Calculations on a Ga atom (bonded to 4 O; 3.23 Å from the defect) at interstitial H (charge +1; as a hydroxyl; nearest metals Zn at 2.5 Å, Ga at 2.5 Å, Ga at 2.6 Å, Zn at 2.6 Å and Ga at 2.7 Å) in amorphous In-Ga-Zn oxide (In:Ga:Zn = 1:4:1) with LAK on r²SCAN geometries (remark: such values missed their lab check; a learned potential made the glass; the sign means little, as η is near 1) yield a nuclear quadrupole coupling constant C_Q of ⁷¹Ga of 8.4 MHz.
With RPBE on rescaled rev-vdW-DF2 geometries, we obtain for ferromagnetic Ni(111) with one Ni atom at a depth of 4.0 Å replaced by Ta (remark: the same calculation in rev-vdW-DF2 missed its lab check on pure metals) a ΔE for host + Ta(s) → host with Ta replacing one Ni + Ni(s, ferromagnetic) of -0.87 eV.
Calculations on NH2(ads) on the clean (001) surface of tetragonal W2N isotypic with β-Mo2N (molecular adsorbate, areal density 0.68 nm⁻²) with RPBE (remark: the same calculation in r2SCAN+rVV10 missed its lab check; the surface is metastable, as it has a lower form) yield a binding energy to the surface (negative if bound) of -3.26 eV.
Calculations on a freestanding 0.69-nm-thick (010)-oriented thin film of palladium monosilicide [Pnma] (4-layer slab) with DFT-r2SCAN (remark: not checked against measurements) yield a per-atom excess energy E_exc vs. bulk (0 K) of 0.386 eV per atom and an excess energy per unit nominal surface area at 0 K of 1.44 J m-2.
Calculations on Cu on C's site in 3C-SiC [F-43m] (neutral, 3 unpaired electrons) with PBEsol (partly with r²SCAN force constants) + T-matrix and Boltzmann transport (remark: the same calculation in r2SCAN missed its lab check; leaves out scattering by the defect's spin or reorientation; may not be converged in the phonon mesh; from a small supercell, whose images affect the defect strongly) yield a lattice thermal conductivity κ_L (300 K, 1e17 defects/cm³) of 479 W/m·K, a lattice thermal conductivity at 300 K for a defect concentration of 1 × 10¹⁸ cm⁻³ of 455 W/m·K, a lattice thermal conductivity at 300 K for a defect concentration of 1 × 10¹⁹ cm⁻³ of 363 W/m·K and a κ_L at 300 K with 1 × 10²⁰ defects/cm³ of 187 W/m·K.
With HISS, we obtain for H_i in a-In-Ga-Zn-O (In:Ga:Zn = 2:2:1) (sample #3, 168 atoms) (remark: a learned potential made the glass; the activation energy is too high, to judge by measurements) a long-range migration barrier from the lowest-energy site, charge state +1 of 1.36 eV.
With HSE06 ΔSCF on r²SCAN+rVV10 geometries, we obtain for an F atom (in F4H3N2W; bonded to W; accepting an H bond from O; one of 3 alike) of the adsorbed product of the step O-WF5* + N2H4 → O-WF4(NHNH2)* + HF (earlier: WF6 binds at O-H and loses F as HF) on α-cristobalite SiO2(101) with 4.9 single silanols per nm² (coverage 0.61 per nm²) (remark: not checked against measurements; the product may have lower forms) a F 1s binding energy minus that of F bonded to W in gaseous WF6 of -2.55 eV.
With PBEsol on r²SCAN geometries, we obtain for yttrium diffusion via vacancies in AlTi2C [P6_3/mmc] (substitutional on the Al site, paired with V_Al) (remark: the same calculation in r2SCAN missed its lab check; diffusion in real samples may be far faster) an E_a for diffusion, equilibrium c_v, vs. bulk Al of 3.87 eV.
With r²SCAN ΔSCF on r²SCAN+rVV10 geometries, we obtain for a surface Pt atom (bonded to 9 Pt, and to Cl of the adsorbate; 0.1 Å above the adsorbate-free surface's top heavy atom) beside intact adsorbed MoO2Cl2 on bare Pt(111) (coverage 0.94 per nm²) (remark: its lab check passed, but had no case like this; partly dissociated, with a bond stretched by over 18%) an E_B(Pt 4f7/2) (E_F = 0, calibrated to one experimental line) of 71.28 eV, a ΔE_B(Pt 4f7/2) relative to the substrate line of 0.22 eV, a Pt 4f7/2 XPS shift due to initial-state effects, measured from the substrate's own peak of 0.09 eV and a final-state term of ΔE_B(Pt 4f7/2) relative to the substrate peak of 0.13 eV.
With HSE06 ΔSCF on r²SCAN+rVV10 geometries, we obtain for a Ta atom (in C8H24N4Ta; bonded to 4 N, and to 2 O of the surface) of the adsorbed product of the step O-H* + Ta(NMe2)5 → O-Ta(NMe2)4* + HNMe2 on hydroxylated m-HfO2(-111) slab with 2.3 singly coordinated and 2.3 bridge-bonded OH groups per nm² of surface (θ = 0.76 nm⁻²) (remark: its lab check passed, but had no case like this; its calibration, in a metal, may not carry over; the product may have lower forms; less sure for a transition metal in a compound) a Ta 4f7/2 BE (vs. E_vac of the adsorbate-free surface, one-point calibration to experiment) of 30.18 eV.
With DFT-PBEsol, we obtain for the band of the antisymmetric stretch of H bonded to two B (the lower in wavenumber of 2 such; one mode per cell) at the reacting site after the step Si-H* + B2H6 → Si-B2H5* + H2 on Si(100)-(2×1)-H phase with all dimers doubly occupied as H–Si–Si–H (1.2 nm² per periodic cell) (remark: not checked against measurements; the product may have lower forms; rough, from few k-points) an in-plane infrared intensity I_x + I_y per cell of 830 km/mol.
With r²SCAN on HSE06 geometries, we obtain for nitrogen substituting for oxygen paired with aluminum substituting for zirconium (NO–AlZr) in ordered Hf0.5Zr0.5O2 [Pc] (polar orthorhombic phase, Hf and Zr in alternate (001) planes, charge -1, spin 1/2, on the O site with 1 Hf and 2 Zr at a mean 2.11 Å, about C1 symmetry, nucleus: N with 1 Al at 1.97 Å, 1 Hf at 2.22 Å and 1 Zr at 2.25 Å, part of the defect and with the most spin) a ¹⁴N NQCC of 5.62 MHz and a Voronoi spin population of the atom of 0.859 electrons.
Calculations on an interstitial hydrogen atom paired with a missing oxygen atom (H_i–v_O) in bromellite (beryllium oxide) (q = -1, point group Cs) with RPBE at r²SCAN's lattice yield an average distance between the defect H atom and 2 neighboring Be atoms of 1.369 Å.
Calculations on H_i near HfO2/In-terminated InAs(001) (6.2 Å into the InAs from interface 1, the upper cation-terminated (001) face of InAs against HfO2, bonded to 1 As at charge +1, bonded to 1 In at charge -1) with DFT-HSE06 (remark: one site in one model) yield a total spin magnetic moment (q = 0) of 1 μ_B, a minimum bond length at the H atom (H–As bond), charge state 0 of 1.544 Å, an IAO charge of the H atom, charge state 0 of -0.01 e and a Hirshfeld spin on the main spin-bearing atom, In, q = 0 of 0.30 μ_B.
With DFT-r2SCAN, we obtain for ordered Zr-for-Mo substitution (1 per 16 Mo sites) in molybdenum [Im-3m] (neutral Mo15Zr supercell, space group Pm-3m, uniaxial tension along [100], transverse stresses relaxed) a [010] lateral strain at a longitudinal tensile strain of 1% of -0.3 %, a [010] lateral strain at a longitudinal tensile strain of 2.5% of -0.6 %, a [010] lateral strain at a longitudinal tensile strain of 5% of -1.2 %, a [010] lateral strain at a longitudinal tensile strain of 7.5% of -1.8 %, a [010] lateral strain at a longitudinal tensile strain of 10% of -2.5 % and a [010] lateral strain at a longitudinal tensile strain of 11.2% of -2.8 %.
With r²SCAN+rVV10, we obtain for the clean Ru(10-10) surface after uptake of 4.4 H atoms/nm² (0.92 nm² slab cell) (remark: from a provisional projection; its electronic state is in doubt; r2SCAN+rVV10's magnetism here may be an artefact) a mean ICOHP of the intact Ru–Ru back bonds before modification, for surface Ru bonded to 1 H of the added atoms of -1.64 eV and a ⟨ICOHP⟩ of intact Ru–Ru backbonds, after modification, surface Ru with 1 added H of -1.55 eV.